Relaxed structures from a DFT study of Fe on B's site at the B core of the 30° Shockley partial in BAs (F-43m)

They can include metastable forms and reference structures, such as a clean host or a free molecule. Learned potentials proposed many of the starting structures, and made any amorphous part.

The defect in the dipole's cell (As288B287Fe, net moment 3 μB), relaxed in r2SCAN:
576
Lattice="18.0959 -16.6167 0.8433 17.1672 16.6167 -0.6945 0 0 13.5337" pbc="T T T"
As 10.554 7.954 -0.281
B 12.533 8.633 -0.178
B 24.257 8.639 -0.205
As 12.555 10.716 -0.168
B 14.579 3.104 -0.062
As 14.529 5.175 -0.119
As 20.398 5.176 -0.093
B 16.485 5.863 -0.095
B 22.336 5.875 -0.134
As 16.467 7.935 -0.107
As 22.318 7.936 -0.143
B 18.423 8.623 -0.1
As 18.43 10.694 -0.075
B 14.533 11.396 -0.088
B 20.381 11.382 -0.093
As 18.508 2.412 -0.023
B 20.443 3.108 -0.048
As 14.59 13.472 -0.007
As 20.408 13.453 -0.037
B 16.56 14.166 0.012
B 12.799 0.333 0.074
B 18.59 0.34 0.062
As 10.906 -0.385 0.151
As 26.49 -3.044 0.27
B 10.94 -2.47 0.257
B 9.052 -5.301 0.406
B 26.638 -5.143 0.417
As 9.054 -3.281 0.4
As 7.091 -5.936 0.503
B 5.179 -2.473 0.612
Fe 28.651 -2.306 0.701
As 5.229 -0.371 0.745
B 3.346 0.352 0.833
As 34.778 -0.355 0.984
B 32.86 0.353 1.039
As 3.547 2.436 1.011
B 5.553 3.114 1.083
As 5.595 5.193 1.153
As 28.875 -0.136 1.349
B 29.115 3.198 1.328
As 29.139 5.244 1.34
B 7.582 5.861 1.312
B 9.568 8.684 1.368
As 9.649 2.367 1.495
As 27.17 2.562 1.517
As 11.565 5.173 1.487
As 23.321 5.194 1.545
B 25.25 5.917 1.454
As 13.52 7.944 1.531
As 25.238 7.963 1.457
As 21.434 2.42 1.644
B 11.608 3.093 1.559
B 23.359 3.127 1.586
As 17.471 5.173 1.607
B 13.531 5.865 1.551
B 19.418 5.863 1.599
As 19.398 7.931 1.588
B 15.486 8.628 1.58
B 21.344 8.62 1.56
As 15.502 10.704 1.607
As 21.344 10.683 1.579
B 17.465 11.393 1.627
As 8.096 -0.562 1.749
B 21.53 0.348 1.723
As 15.575 2.411 1.656
B 17.52 3.103 1.656
As 17.51 13.467 1.695
B 19.465 14.162 1.683
As 13.747 -0.361 1.8
As 19.598 -0.35 1.755
As 25.409 -0.285 1.751
B 9.906 0.315 1.808
B 15.677 0.341 1.766
As 15.791 -14.169 1.871
B 17.75 -13.472 1.855
As 17.797 -11.4 1.913
B 19.76 -10.712 1.926
As 19.777 -8.637 1.948
B 15.865 -7.942 1.949
As 15.849 -5.876 1.934
B 17.794 -5.184 1.918
As 17.747 -3.114 1.868
B 13.837 -2.432 1.884
B 19.69 -2.421 1.861
B 13.916 -10.692 1.97
As 13.919 -8.632 1.983
B 21.741 -7.95 1.985
As 21.733 -5.871 1.963
B 11.945 -5.209 1.994
B 23.697 -5.172 2.017
As 11.913 -3.143 1.951
As 23.648 -3.089 1.951
B 25.601 -2.351 1.976
As 25.695 -8.653 2.125
B 10.022 -7.978 2.086
As 10.015 -5.929 2.09
B 8.071 -2.568 2.082
As 27.675 -5.818 2.17
B 6.12 -5.253 2.218
B 27.146 0.628 2.244
B 29.674 -5.157 2.344
As 6.132 -3.201 2.254
B 6.349 0.318 2.414
As 29.836 -3.056 2.529
As 2.389 -0.36 2.509
B 31.791 -2.422 2.576
B 0.472 0.352 2.561
As 31.923 -0.331 2.733
As 6.556 2.388 2.767
B 30.069 0.443 2.877
As 30.096 2.512 2.981
As 8.579 5.143 3.049
B 8.578 3.032 3.089
As 26.202 5.308 3.15
B 10.555 5.861 3.139
B 28.167 5.931 3.053
As 10.554 7.963 3.099
B 26.198 3.311 3.169
B 22.343 5.874 3.249
As 22.322 7.936 3.239
B 12.53 8.644 3.202
B 24.266 8.629 3.179
As 12.549 10.738 3.221
As 12.62 2.402 3.3
As 24.323 2.462 3.285
B 14.574 3.101 3.323
B 20.451 3.106 3.334
As 14.526 5.174 3.263
As 20.404 5.175 3.29
B 16.483 5.863 3.288
As 16.468 7.935 3.275
B 18.424 8.624 3.283
As 18.433 10.696 3.307
B 14.533 11.405 3.301
B 20.387 11.385 3.289
As 20.423 13.458 3.344
B 18.612 0.342 3.44
B 24.36 0.369 3.388
As 18.515 2.412 3.358
As 14.617 13.481 3.404
B 16.574 14.171 3.418
As 18.705 -14.174 3.534
B 16.759 -2.423 3.547
As 16.68 -0.352 3.462
As 22.474 -0.336 3.453
B 12.741 0.333 3.478
B 20.68 -13.475 3.554
B 14.863 -13.44 3.597
As 14.888 -11.379 3.643
As 20.734 -11.402 3.618
B 16.836 -10.697 3.617
As 16.844 -8.63 3.636
B 18.797 -7.943 3.636
As 18.782 -5.873 3.62
B 14.868 -5.188 3.626
B 20.735 -5.184 3.636
As 14.825 -3.121 3.578
As 20.685 -3.112 3.58
B 10.926 -2.458 3.644
B 22.628 -2.406 3.598
As 10.809 -0.393 3.555
B 22.711 -10.72 3.676
As 22.734 -8.636 3.693
B 12.944 -7.947 3.687
As 12.93 -5.887 3.674
As 24.716 -5.846 3.743
As 11.003 -8.644 3.755
B 24.708 -7.945 3.783
B 9.028 -5.237 3.795
B 26.695 -5.122 3.827
As 9.015 -3.17 3.792
As 26.725 -3.017 3.756
As 7.09 -5.932 3.887
B 5.21 -2.477 3.993
As 5.345 -0.39 4.103
B 27.218 0.595 4.05
B 28.771 -2.361 4.157
B 3.418 0.344 4.188
As 34.765 -0.351 4.398
As 3.561 2.43 4.386
As 28.987 -0.286 4.469
B 32.848 0.365 4.458
B 5.559 3.107 4.455
As 5.6 5.19 4.531
As 27.209 2.542 4.748
B 29.132 3.223 4.685
As 29.143 5.259 4.721
B 7.584 5.857 4.693
B 9.568 8.668 4.759
As 9.622 2.356 4.884
B 11.595 3.084 4.942
As 11.559 5.167 4.869
As 23.318 5.198 4.939
B 13.528 5.861 4.931
B 25.246 5.925 4.872
As 13.518 7.942 4.909
As 25.237 7.969 4.864
B 21.343 8.618 4.943
As 25.516 -0.272 5.015
As 15.579 2.409 5.035
As 21.428 2.422 5.038
B 17.521 3.103 5.036
B 23.352 3.132 4.979
As 17.473 5.172 4.988
B 19.419 5.863 4.98
As 19.398 7.929 4.969
B 15.487 8.625 4.961
As 15.504 10.7 4.988
As 21.342 10.679 4.964
B 17.469 11.39 5.01
B 15.687 0.34 5.134
B 21.511 0.349 5.132
As 17.526 13.465 5.081
B 19.479 14.162 5.066
B 17.753 -13.467 5.246
B 19.686 -2.421 5.249
As 13.764 -0.361 5.163
As 19.586 -0.349 5.158
B 9.797 0.302 5.245
As 15.795 -14.161 5.267
As 17.799 -11.396 5.299
B 19.761 -10.707 5.311
As 19.78 -8.632 5.331
B 15.866 -7.94 5.333
As 15.849 -5.874 5.319
As 21.741 -5.864 5.346
B 17.793 -5.183 5.303
As 11.916 -3.143 5.326
As 17.745 -3.114 5.253
As 23.682 -3.078 5.322
B 13.839 -2.432 5.261
B 13.919 -10.685 5.352
As 13.921 -8.627 5.368
B 21.745 -7.944 5.369
B 11.946 -5.21 5.372
B 23.707 -5.162 5.399
B 25.654 -2.34 5.351
As 25.696 -8.657 5.509
B 10.022 -7.977 5.461
As 10.017 -5.931 5.455
B 8.046 -2.562 5.55
As 27.677 -5.845 5.571
B 6.115 -5.259 5.606
B 29.662 -5.18 5.75
As 6.12 -3.21 5.654
As 29.707 -3.093 5.857
B 31.707 -2.427 5.931
As 8.036 -0.558 5.913
As 2.422 -0.361 5.872
B 6.235 0.335 5.855
B 0.507 0.353 5.929
As 31.814 -0.334 6.13
B 29.863 0.395 6.239
As 6.529 2.398 6.162
As 30.034 2.476 6.347
As 8.573 5.141 6.435
B 28.171 5.92 6.438
B 8.567 3.034 6.477
B 26.265 3.129 6.533
As 26.238 5.209 6.526
B 10.553 5.852 6.524
As 10.554 7.949 6.484
As 14.53 5.17 6.641
B 22.335 5.876 6.634
As 22.318 7.937 6.624
B 12.532 8.63 6.584
B 24.257 8.641 6.565
As 12.55 10.714 6.6
B 24.507 0.382 6.74
As 12.629 2.402 6.678
As 18.507 2.412 6.743
As 24.346 2.444 6.66
B 14.58 3.101 6.701
B 20.441 3.11 6.719
As 20.398 5.177 6.674
B 16.486 5.861 6.67
As 16.469 7.932 6.657
B 18.424 8.621 6.666
As 18.432 10.692 6.691
B 14.528 11.396 6.678
B 20.383 11.381 6.674
As 20.415 13.453 6.733
As 16.66 -0.353 6.849
As 22.554 -0.336 6.814
B 12.799 0.333 6.84
B 18.588 0.341 6.827
As 14.582 13.472 6.758
B 16.557 14.167 6.783
As 18.717 -14.173 6.915
B 20.69 -13.477 6.933
B 16.749 -2.424 6.93
As 10.906 -0.386 6.917
B 14.829 -13.464 6.981
As 14.873 -11.394 7.027
As 20.738 -11.404 6.999
B 16.827 -10.706 7.001
As 16.841 -8.635 7.02
B 18.795 -7.945 7.019
As 18.783 -5.873 7.002
B 14.862 -5.189 7.01
B 20.739 -5.182 7.017
As 14.817 -3.12 6.961
As 20.696 -3.108 6.956
B 10.94 -2.47 7.024
B 22.652 -2.407 6.971
B 22.713 -10.725 7.057
As 10.996 -8.644 7.141
As 22.733 -8.64 7.075
B 12.94 -7.95 7.072
As 12.923 -5.888 7.059
As 24.709 -5.852 7.128
B 24.706 -7.95 7.167
B 9.052 -5.301 7.174
B 26.683 -5.129 7.215
As 9.054 -3.281 7.168
As 26.688 -3.016 7.163
As 7.091 -5.934 7.272
B 5.184 -2.474 7.38
B 28.71 -2.375 7.536
As 5.23 -0.372 7.513
B 3.348 0.353 7.602
As 34.778 -0.355 7.751
B 32.86 0.353 7.806
As 3.548 2.435 7.779
B 5.552 3.111 7.85
As 5.594 5.19 7.92
As 28.857 -0.3 7.951
B 29.113 3.186 8.089
As 29.137 5.235 8.108
B 7.58 5.853 8.079
B 9.565 8.655 8.14
B 25.249 5.915 8.224
As 25.238 7.962 8.228
As 9.648 2.364 8.262
As 27.18 2.52 8.272
B 11.608 3.089 8.324
As 11.565 5.166 8.251
As 23.319 5.195 8.313
B 13.535 5.852 8.31
As 13.525 7.922 8.285
B 15.488 8.621 8.342
B 21.344 8.62 8.328
As 21.345 10.682 8.347
As 15.575 2.411 8.423
As 21.431 2.421 8.41
B 17.519 3.103 8.422
B 23.356 3.129 8.353
As 17.471 5.172 8.373
B 19.417 5.863 8.366
As 19.398 7.93 8.355
As 15.504 10.697 8.368
B 17.466 11.389 8.391
B 19.467 14.161 8.448
As 8.096 -0.564 8.517
As 19.592 -0.35 8.519
As 25.393 -0.295 8.517
B 15.676 0.341 8.532
B 21.523 0.35 8.487
As 17.511 13.464 8.457
As 15.793 -14.172 8.639
B 17.751 -13.473 8.623
As 17.741 -3.115 8.629
B 19.68 -2.422 8.619
As 13.747 -0.361 8.567
B 9.905 0.313 8.575
As 17.797 -11.402 8.68
B 13.912 -10.697 8.738
B 19.759 -10.713 8.693
As 19.776 -8.638 8.714
B 15.863 -7.945 8.716
As 15.846 -5.878 8.7
As 21.731 -5.873 8.729
B 17.791 -5.185 8.683
As 11.912 -3.142 8.718
As 23.654 -3.095 8.71
B 13.836 -2.432 8.651
As 13.917 -8.636 8.751
B 21.74 -7.951 8.751
B 11.944 -5.209 8.762
B 23.693 -5.175 8.783
B 25.611 -2.362 8.761
As 25.693 -8.664 8.893
B 10.021 -7.977 8.856
As 10.015 -5.929 8.859
B 8.072 -2.569 8.85
As 27.675 -5.862 8.95
B 6.12 -5.253 8.986
As 6.134 -3.201 9.023
B 27.165 0.563 8.954
B 29.666 -5.209 9.122
As 29.705 -3.127 9.195
B 6.349 0.317 9.181
B 31.713 -2.447 9.3
As 2.386 -0.362 9.276
B 0.467 0.348 9.329
As 31.903 -0.361 9.482
As 6.555 2.385 9.534
B 30.023 0.337 9.581
As 30.078 2.444 9.72
As 8.577 5.135 9.816
B 28.166 5.92 9.819
B 8.577 3.027 9.857
B 26.205 3.28 9.923
As 26.205 5.286 9.912
B 10.553 5.847 9.907
As 10.554 7.94 9.866
B 24.265 8.629 9.946
As 24.319 2.457 10.047
As 14.526 5.172 10.03
B 22.342 5.874 10.016
As 16.468 7.933 10.041
As 22.321 7.936 10.007
B 12.539 8.599 9.953
B 18.423 8.623 10.049
As 12.562 10.663 9.96
As 12.619 2.401 10.067
As 18.514 2.412 10.126
B 14.574 3.1 10.09
B 20.449 3.107 10.101
As 20.402 5.175 10.057
B 16.483 5.862 10.055
As 18.433 10.694 10.073
B 14.528 11.383 10.06
B 20.387 11.384 10.056
As 14.585 13.461 10.136
As 20.423 13.457 10.11
As 16.678 -0.352 10.229
As 22.462 -0.339 10.214
B 12.741 0.333 10.246
B 18.611 0.342 10.207
B 24.347 0.369 10.151
B 16.555 14.162 10.164
As 18.702 -14.178 10.302
B 20.678 -13.479 10.321
As 14.824 -3.122 10.344
As 20.666 -3.116 10.331
B 16.758 -2.423 10.313
B 22.598 -2.413 10.341
As 10.809 -0.393 10.323
B 14.846 -13.469 10.359
As 14.877 -11.4 10.408
As 20.731 -11.406 10.385
B 16.827 -10.709 10.383
B 22.707 -10.726 10.442
As 16.838 -8.639 10.402
B 18.791 -7.95 10.401
As 12.929 -5.889 10.441
As 18.775 -5.878 10.384
B 14.866 -5.19 10.393
B 20.726 -5.189 10.398
B 10.926 -2.458 10.412
As 11.002 -8.651 10.523
As 22.728 -8.644 10.459
B 12.942 -7.951 10.455
B 24.701 -7.958 10.55
As 24.702 -5.863 10.508
As 26.677 -3.045 10.532
B 9.027 -5.236 10.564
B 26.678 -5.149 10.59
As 9.016 -3.17 10.561
As 7.09 -5.932 10.655
B 5.21 -2.478 10.76
B 27.221 0.543 10.78
B 28.727 -2.425 10.874
As 5.343 -0.391 10.871
B 3.415 0.341 10.955
As 28.974 -0.353 11.22
As 34.749 -0.36 11.159
B 32.823 0.342 11.22
As 3.559 2.427 11.153
B 5.557 3.103 11.222
As 5.596 5.184 11.298
B 29.128 3.182 11.437
As 27.207 2.499 11.504
As 29.142 5.232 11.48
B 7.58 5.849 11.46
B 9.561 8.652 11.522
As 11.559 5.164 11.639
B 25.248 5.917 11.632
As 25.238 7.963 11.628
As 9.622 2.356 11.653
B 11.595 3.082 11.712
B 23.352 3.129 11.744
As 23.318 5.195 11.704
B 13.529 5.858 11.702
B 19.418 5.863 11.748
As 13.52 7.934 11.678
As 19.397 7.93 11.737
B 15.487 8.622 11.729
B 21.342 8.618 11.71
As 21.341 10.679 11.731
As 25.494 -0.292 11.765
As 15.579 2.411 11.804
As 21.428 2.42 11.804
B 17.521 3.103 11.804
As 17.472 5.173 11.756
As 15.503 10.697 11.753
B 17.467 11.389 11.775
As 17.513 13.462 11.837
B 19.47 14.16 11.827
As 13.764 -0.36 11.931
As 19.585 -0.35 11.925
B 15.687 0.341 11.902
B 21.51 0.348 11.898
As 15.782 -14.18 12.03
B 17.743 -13.477 12.012
As 17.743 -3.115 12.019
B 13.84 -2.432 12.029
B 19.684 -2.422 12.012
B 9.797 0.301 12.013
As 17.792 -11.405 12.065
B 13.914 -10.698 12.117
B 19.754 -10.715 12.078
As 13.918 -8.636 12.134
As 19.772 -8.64 12.097
B 21.735 -7.955 12.134
B 15.863 -7.945 12.099
As 15.846 -5.878 12.085
As 21.724 -5.877 12.109
B 11.947 -5.21 12.139
B 17.791 -5.186 12.069
As 11.917 -3.144 12.094
As 23.607 -3.095 12.053
B 25.529 -2.37 12.069
B 10.022 -7.98 12.226
As 10.017 -5.933 12.222
B 23.682 -5.178 12.157
As 25.689 -8.67 12.276
As 27.667 -5.871 12.328
B 8.045 -2.562 12.317
B 6.114 -5.259 12.373
As 6.118 -3.21 12.421
B 29.683 -5.281 12.463
As 29.757 -3.252 12.483
As 2.417 -0.362 12.636
B 6.234 0.335 12.621
B 31.712 -2.461 12.68
As 8.035 -0.558 12.68
B 0.499 0.348 12.692
As 31.799 -0.363 12.901
As 6.529 2.398 12.929
B 29.849 0.35 13.017
As 30.025 2.459 13.114
B 8.568 3.035 13.245
As 8.573 5.142 13.203
B 28.173 5.911 13.198
B 26.265 3.121 13.293
As 26.24 5.204 13.286
B 10.553 5.856 13.293
As 12.629 2.403 13.447
As 24.346 2.44 13.424
B 24.513 0.381 13.505
As 16.661 -0.353 13.617
As 22.556 -0.339 13.581
As 18.712 -14.178 13.68
B 14.822 -13.474 13.746
B 20.685 -13.481 13.699
As 14.819 -3.121 13.729
As 20.689 -3.109 13.725
B 16.753 -2.424 13.699
B 22.64 -2.41 13.735
As 14.868 -11.4 13.793
As 20.733 -11.409 13.765
B 16.824 -10.711 13.768
B 22.707 -10.732 13.824
As 22.723 -8.651 13.841
As 16.838 -8.638 13.786
B 12.94 -7.952 13.837
B 18.793 -7.948 13.786
As 12.924 -5.889 13.825
As 18.781 -5.875 13.769
B 14.863 -5.19 13.777
B 20.736 -5.184 13.785
As 10.997 -8.649 13.904
B 24.691 -7.966 13.931
As 24.684 -5.876 13.886
